Simulation summary

According to r²SCAN+rVV10, Sr2SnO8H8 (P21/c, No. 14) has a theoretical band gap of 4.5 eV.

At the HSE06 level, Cu2MgSnS4 (I-42m) shows a theoretical band gap of 1.5 eV. When Cu2MgSnS4 (I-42m) is measured, the band gap is 1.6 eV.

According to HSE06, AlTlGeO4 (P31c, No. 159) has a theoretical band gap of 5.2 eV.

According to r2SCAN, AuCa2SrBa (P4/mmm, No. 123) has a theoretical band gap of 0.0 eV.

According to HSE06, NaCoBr3 (Ama2) has a theoretical band gap of 4.0 eV.

At the HSE06 level, MnBaN2 (Cmce, No. 64) shows a theoretical band gap of 0.0 eV.

At the HSE06 level, PdK2BrF3 (Amm2, No. 38) shows a theoretical band gap of 2.6 eV.

At the r²SCAN+rVV10 level, Ta2HfSe6 (C2/m, No. 12) shows a theoretical band gap of 0.0 eV.

At the r²SCAN+rVV10 level, C6H5Cl2N (P21/c, No. 14) shows a theoretical band gap of 3.7 eV.

At the r2SCAN level, Cu11Sb3 (Amm2, No. 38) shows a theoretical band gap of 0.0 eV.

According to r²SCAN+rVV10, CdSrCl4 (I41/a, No. 88) has a theoretical band gap of 4.6 eV.

According to HSE06, Ag3Sb2F18 (P21/c, No. 14) has a theoretical band gap of 2.5 eV.